Calculated properties

DFT-PBEsol gives Hf$_4$Au$_4$In$_3$Ga (space group P$\bar{4}$3m, cubic) a bulk modulus of 129 GPa.